{"compound": "wurtzite AlN", "space_group": "P63mc", "system": "S on N's site next to Si on Al's site, charge +1, spin 1/2, about Cs symmetry, nucleus: Si with 3 N at 1.77 to 1.78 Å and 1 S at 2.30 Å, part of the defect and with the most spin", "method": "hybrid DFT (HSE06)", "atomic spin population (Voronoi partitioning) [electrons]": 0.383, "integrated s spin density inside the atomic PAW sphere [electrons]": 0.033, "spin-up minus spin-down p occupation in the atom's PAW sphere [electrons]": 0.119, "Nd↑ − Nd↓ in the atom's PAW sphere [electrons]": 0.033}
{"compound": "P_Si + H near the SiO2/Si(001) interface", "system": "Si side of interface 1, d = 7.8 Å", "method": "HISS", "remark": "one site in one model; shallow levels aren't counted; the passivant doesn't stay bonded at the defect", "thermodynamically stable charge state with the Fermi level at the Si valence band maximum [e]": 2, "charge state of lowest formation energy at the Si conduction band minimum [e]": 0.00}
{"compound": "intermetallic Ni2Al3", "space_group": "P-3m1, trigonal", "system": "S interstitial (S(i)), S on the Ni site with the host atom pushed off it, p(H2S) = p(H2) = 1 bar, assuming no compound formation", "method": "r2SCAN+rVV10 on rescaled r2SCAN geometries", "remark": "not checked against measurements; the lowest interstitial has a host atom off its site, which may take a high barrier to reach; in the undisturbed crystal it would dissolve less, bind to vacancies more strongly and perhaps move faster", "log₁₀ ceq (dissolved S atoms per host atom, T = 100 °C)": -19.8, "log₁₀ ceq (dissolved S atoms per host atom, T = 400 °C)": -11.9, "log₁₀ ceq (dissolved S atoms per host atom, T = 800 °C)": -8.1}
{"compound": "transition state of the gas-phase abstraction Ti(N(CH3)2)3Cp + CH3 → Ti(CH3NCH2)(N(CH3)2)2Cp + CH4", "system": "reaction path with 2S+1 = 2", "method": "ωB97X-D3(BJ)", "abs(ν_imag) [cm-1]": 1312, "Σq_Hirshfeld (atoms of reactant 1) [e]": 0.06, "Nα − Nβ on the first reactant fragment": 0.42}
{"compound": "HCHO(ads) → HCO(ads) + H(ads) on acetylacetonate-covered Ru(0001) (2.5 ligands/nm²)", "system": "1.59 nm² cell, acac: acetylacetonate", "method": "r2SCAN+rVV10//rev-vdW-DF2", "remark": "the same calculation in rev-vdW-DF2 missed its lab check on clean surfaces' barriers", "barrier height from the adsorbed reactant to the transition state [eV]": 0.47}
{"compound": "gaseous Ru(C2H5)Cl3", "method": "PBE0-D3(BJ)//ωB97X-D3(BJ)", "remark": "a ground state's spin is unsure", "ET − ES [kJ/mol]": -4.0}
{"compound": "hexagonal lanthanum oxide", "system": "pair made of Al substituting for La and an O self-interstitial (Al(La)–O(i)), charge +1, spin 1/2, about C1 symmetry, nucleus: La with 7 O at 2.34 to 2.72 Å, 4.79 Å from the atom with the most spin", "method": "PBEsol on HSE06 geometries", "remark": "the isotropic part lacks core polarization", "¹³⁹La Fermi contact hyperfine coupling [MHz]": 19.1, "b(¹³⁹La) (A∥ = a_iso + 2b) [MHz]": 6.00}
{"compound": "bare Al2O3(0001) (α phase)", "system": "reaction SiCl3* → SiCl2* + Cl* (further dissociation; following Si2Cl6 → SiCl3* + SiCl3*; the grafted Si is bonded to one O of the surface; SiCl3 = trichlorosilyl), 1.37 nm² surface cell", "method": "RPBE//r2SCAN+rVV10", "remark": "not checked against measurements", "E_act, measured from the start of the reaction coordinate [eV]": 0.01, "ΔE‡_rev [eV]": 0.04}
{"compound": "monoclinic zirconia", "system": "pair made of Nb substituting for Zr and an O self-interstitial (Nb(Zr)–O(i)), defect charge 0, electron spin 1/2, point symmetry ~C1", "method": "r2SCAN on HSE06 geometries", "remark": "this charge is never the stable one", "combined contribution of all niobium atoms to the net spin magnetisation [electrons]": 0.00, "combined contribution of all oxygen atoms to the net spin magnetisation [electrons]": 1.04, "combined contribution of all zirconium atoms to the net spin magnetisation [electrons]": -0.04}
{"compound": "NiSi", "space_group": "Pnma", "system": "K on Si's site", "method": "PBEsol on r2SCAN geometries", "remark": "not checked against measurements", "solution energy of K relative to bulk K and bulk Si [eV]": 4.90}
{"compound": "SnO2 (P42/mnm) at a substitutional S doping level of 5.7×10²⁰/cm³ (1.04% of O positions)", "system": "neutral dopants repeated periodically, r2SCAN lattice constants of the undoped host, site symmetry m (Cs), SOC neglected", "method": "TASK on r2SCAN geometries", "remark": "not checked against measurements; another form is close in energy, and other methods may prefer it", "dopant-induced energy shift of the lowest-lying state split from the valence-band edge [eV]": -0.049, "Bloch spectral weight of the lowest level of the split VBM [%]": 86, "doping-induced shift of the second-lowest sublevel of the split valence band edge [eV]": 0.404, "share of the valence-band-edge spectral weight in the second-lowest split level [%]": 10}
{"compound": "the aqueous conversion of [Ce(HSO4)(H2O)8]³⁺ (tricapped trigonal prismatic, singlet, ligand bound by 1 sulfuryl O, protonated at sulfuryl O) to [Ce(HSO4)(H2O)7]³⁺ (square antiprismatic, singlet, ligand bound by 1 sulfuryl O, protonated at sulfuryl O)", "system": "balanced by liquid water; ligand, in any protonation state: sulfate", "method": "ωB97M-V/SMD//B3LYP-D4 with no outer waters", "remark": "not checked against measurements", "standard ΔG at 25 °C [kJ/mol]": -9.2}